{"formula": "TlGa4AlP6", "sg": "P3m1", "xc": "PET-OMat-S (machine-learned potential)", "Hill shear modulus [GPa]": 42.45, "aggregate Young's modulus Y (VRH) [GPa]": 106.0, "elastic tensor component C11 [GPa]": 132.3, "elastic tensor component C12 [GPa]": 41.64, "elastic tensor component C13 [GPa]": 34.27, "elastic tensor component C33 [GPa]": 148.5}
{"formula": "BaPd2Al", "sg": "P6_3/mmc", "xc": "SevenNet-l3i5 (machine-learned potential)", "Hill shear modulus [GPa]": 15.69, "aggregate Young's modulus Y (VRH) [GPa]": 43.16, "elastic tensor component C11 [GPa]": 86.97, "elastic tensor component C12 [GPa]": 45.04, "elastic tensor component C13 [GPa]": 45.25, "elastic tensor component C33 [GPa]": 76.22}
{"formula": "YCs2BiSeS3", "sg": "Pm", "xc": "PET-OMAD-S (machine-learned potential)", "Hill shear modulus [GPa]": 22.36, "aggregate Young's modulus Y (VRH) [GPa]": 56.40, "Poisson's ratio (Voigt–Reuss–Hill average)": 0.261, "polycrystalline longitudinal elastic wave velocity vl [km s⁻¹]": 3.652, "S-wave velocity of the polycrystalline material [km s⁻¹]": 2.077, "Debye temperature (elastic) [K]": 222.2}
{"formula": "Sr2SnAgN", "sg": "P4/mmm", "xc": "PET-OMAD-S (machine-learned potential)", "Hill shear modulus [GPa]": 28.44, "aggregate Young's modulus Y (VRH) [GPa]": 71.80, "elastic tensor component C11 [GPa]": 93.15, "elastic tensor component C12 [GPa]": 16.77, "elastic tensor component C13 [GPa]": 33.41, "elastic tensor component C33 [GPa]": 103.4}